{"formula": "Ni₃Si (trinickel silicide)", "sg": "Pm3̄m", "case": "L12-ordered, fully relaxed [110] tensile test", "xc": "r2SCAN meta-GGA", "remark": "past the first instability in r2SCAN", "Ni-Si bond length (most elongated bond of this type) under a tensile strain of 5% [Å]": 2.571, "Ni-Si bond length (most elongated bond of this type) under a tensile strain of 7.5% [Å]": 2.632, "Ni-Si bond length (most elongated bond of this type) under a tensile strain of 8.1% [Å]": 2.647, "Ni-Si bond length (most elongated bond of this type) under a tensile strain of 8.8% [Å]": 2.663, "Ni-Si bond length (most elongated bond of this type) under a tensile strain of 9.3% [Å]": 2.676, "Ni-Si bond length (most elongated bond of this type) under a tensile strain of 10% [Å]": 2.693}